[DFT-HSE06] AgSbTe2 (space group C2/m, #12), (010) surface plane, 4.3 Å thick layer (remark: doubtful: it includes the strain energy of another functional's geometry): surface formation energy = 0.1 J/m2
[r2SCAN+rVV10] Li2PbF6 (space group R3), neutral F vacancy (site 2 of 2), 36-atom cell: net μ_spin per cell = 1 Bohr magnetons, largest on-site spin moment = 0.181 Bohr magnetons
[DFT-r2SCAN] Rb2PdO2 (space group Immm, #71): cell volume per atom = 18 Å3/atom
[GAM] InGaNSb (space group Pmn2_1, #31), (100) surface plane, 7.6 Å thick layer: electron affinity χ = 4.0 eV
[DFT-r2SCAN] gamma-TiAl (space group P4/mmm, #123), Ru_Ti defect, 25% Ru doping: a-axis length = 2.733 Å, c lattice constant = 4.105 Å, average distance from the dopant site to its 12 nearest neighbors = 2.790 Å, change in average atomic volume = -4.513 %
[rMS-RPBEl] AgAu3GeSb3 (space group Pm-3m, #221) (remark: doubtful: it includes the strain energy of another functional's geometry): heat of formation = 0.0 eV/atom
[PBEsol+D3(BJ)] MgB2C2 (space group Pnnm, #58), (001) surface plane, 8.3 Å thick layer: ionization potential = 5.1 eV
[DFT-PBEsol] Sc3Zn7Ga2 (space group C2/m, #12), (100) surface plane, 12.7 Å thick layer: N(E) within ~0.2 eV of EF = 0.710 states/eV per atom